Calculated properties

| compound | symmetry | system | theory | remark | energy relative to its best terrace site [eV] |
|---|---|---|---|---|---|
| Cu | Fm-3m | adsorbed atomic S on the (111) surface, unreconstructed, with the A step (close-packed, with a square microfacet), on the vicinal (557) surface with terraces 12.4 Å wide, one S per 7.6 Å of step, with S in the terrace's middle, in an hcp hollow, bonded to 3 Cu of the terrace | r2SCAN+rVV10 on rescaled PBEsol geometries | not checked against measurements | 0.11 |